Calculated properties

Within r2SCAN, tetragonal AgPdTa3 in I4mm is found to have a plasma frequency of 4.24 eV, a rms Fermi velocity of 4.75 ×10⁵ m/s, a resistivity times mean free path of 13.7 ×10⁻¹⁶ Ω m², a lowest plasma frequency of 2.65 eV, a highest plasma frequency of 4.85 eV and a resistivity times mean free path along best axis of 10.5 ×10⁻¹⁶ Ω m². monoclinic IrMnLi2O6 in C2 was studied in r²SCAN+U, where its mean electron effective mass equals 12.00 electron masses. monoclinic NiCrO4·H2O in C2/c was studied in r²SCAN+U, where its electrons per atom (filled shells, H 1s) equals 0.3 and its band centre from the valence band top (filled shells, H 1s) equals -7.63 eV. trigonal In2Zn2Au4Ba3 in P-3m1 was studied in r2SCAN, where its mean Bader charge (Ba) equals 1.30 e, its mean Bader charge (Au) equals -1.16 e, its mean Bader charge (Zn) equals -0.06 e and its mean Bader charge (In) equals 0.44 e. LuAu2 in I4/mmm was studied in r2SCAN, where its states at the Fermi level per eV per atom of its element (Lu 5d) equals 0.47, its states at the Fermi level per eV per atom of its element (Lu 4f) equals 0.001 and its states at the Fermi level per eV per atom of its element (Au 5d) equals 0.030. hexagonal MoWSe4 in P-6m2 was studied in r²SCAN+rVV10, where its bulk over shear modulus equals 1.40, its longitudinal sound speed equals 3.53 km/s, its transverse sound speed equals 2.13 km/s, its mean sound speed equals 2.36 km/s, its Debye temperature equals 256 K and its minimum lattice thermal conductivity equals 0.58 W/(m K). tetragonal Ga4Pt3Ba in P4/mmm was studied in r2SCAN, where its field gradient Vzz (Ba) equals 5.44 ×10²¹ V/m², its field gradient's asymmetry (Ba) equals 0.00, its quadrupole coupling size (Ba) equals 31.1 MHz, its highest NQR line (Ba) equals 15.5 MHz, its field gradient Vzz (Ga) equals -2.32 ×10²¹ V/m² and its field gradient's asymmetry (Ga) equals 0.44. orthorhombic Ni4Sc5Ge6 in Immm was studied in r2SCAN, where its plasma frequency equals 1.95 eV, its rms Fermi velocity equals 2.81 ×10⁵ m/s, its resistivity times mean free path equals 41.3 ×10⁻¹⁶ Ω m², its lowest plasma frequency equals 1.46 eV, its highest plasma frequency equals 2.60 eV and its resistivity times mean free path along best axis equals 26.6 ×10⁻¹⁶ Ω m².